DFT results

[r²SCAN] additional gold atom in the amorphous Al2O3 matrix, charge +1, mean over cells (remark: a learned potential made the glass): Bader charge of gold (Au) at the saddle point of the diffusion hop = 0.24 e, M_tot at the migration TS = 0.0 μ_B, first-neighbor distance of Au at the saddle point for migration = 2.05 Å, distortion energy of the amorphous matrix at the saddle point for migration = 2.75 eV
[r2SCAN+rVV10] α-AlF3(11-20), reaction Al(CO)* + CO(g) → Al(CO)2* at a top Al atom (originally bonded to 5 F), 1.39 nm² cell (remark: not checked against measurements; a state may be metastable): ΔE of ligand uptake = 0.03 eV
[r2SCAN ΔSCF on r2SCAN+rVV10 geometries] bare monoclinic HfO2(001), surface Hf atom (bonded to 6 O; 0.9 Å below the adsorbate-free surface's top heavy atom) beside reacted BF3 (split into BF2 (on Hf and O) and F (on Hf)), coverage 0.95 per nm² (remark: its lab check passed, but had no case like this; the surface is metastable, as it has a lower form; its calibration, in a metal, may not carry over; other products may be lower; less sure for a transition metal in a compound): Hf 4f7/2 core-level binding energy (CLBE, from the surface's pre-adsorption vacuum level, aligned to one measured peak) = 22.26 eV
[r²SCAN] InP in F-43m, ordered alloy with Sn on 1 of 8 In sites, neutral In7SnP8 cell of symmetry F-43m, in shear on (111) along [11-2], other stresses relaxed: strain energy at 21% shear strain = 47.2 meV atom⁻¹, strain energy at 24.5% shear strain = 62.7 meV atom⁻¹, strain energy at 28% shear strain = 80.1 meV atom⁻¹, strain energy at 31.5% shear strain = 98.7 meV atom⁻¹, strain energy at 35% shear strain = 118.2 meV atom⁻¹, strain energy at 38.5% shear strain = 138.2 meV atom⁻¹
[HISS] Al vacancy near the SiO2/Al0.25Ga0.75N interface, polar faces of Al0.25Ga0.75N, 5.9 Å into the Al0.25Ga0.75N from interface 1, the metal face, (0001), of Al0.25Ga0.75N against SiO2, at a site bonded to 4 N, Fermi level at the VBM of Al0.25Ga0.75N, against fcc Al (remark: one site in one model; a broken-symmetry spin state; a hybrid's energy for a metal is a doubtful reference; not checked against measurements): ΔE_f, charge state +1 = 8.50 eV, ΔE_f, charge state 0 = 9.42 eV
[r2SCAN+rVV10] neutral 180-degree domain wall in single-layer GeTe with the SnS structure, started on a row with an upper metal, two walls per 6 cells (remark: not checked against measurements; the wall may be at a saddle, and functionals differ widely): domain wall energy (negative if stripe domains are favored) = 75.53 meV/Å, maximum polar displacement between domain walls normalized to the single-domain value = 0.71
[HSE06 ΔSCF on r2SCAN+rVV10 geometries] SiO2(101) (α-cristobalite, single SiOH: 4.9 nm⁻²), C atom (in C4H12NO3Si; bonded to 3 H and C; one of 2 alike) of the adsorbed product of the step O-SiH2(NEt2)* + O3 → O-SiH(NEt2)(OOOH)* (earlier: SiH2(NEt2)2 binds at O-H and loses NEt2 as HNEt2), coverage 0.61 per nm² (remark: not checked against measurements; the product may have lower forms): C 1s binding energy shift vs. C bonded to 3 H and C in gas-phase BDEAS = 0.04 eV
[GGA-PBEsol] a single Au adatom on Cu(111) under 3% of biaxial tension (remark: not checked against measurements): lowest-barrier direction's hop activation energy = 0.075 eV